Calculated properties

When the third transition state in the aqueous cleavage of the Si-C bond of Si(OH)2F-CH2SiH3 (a cluster model of SiC or SiCO) by NH2O⁻ (3 further explicit waters, etchant at 1 mol/L, associative path; at this point: Si-C breaks and H transfer) is calculated with ωB97M-V/SMD//B3LYP-D4, the Si(central)–C(leaving) Wiberg index is 0.26, the IAO charge on the central Si atom is 1.82 e and the IAO charge on the leaving C is -1.14 e.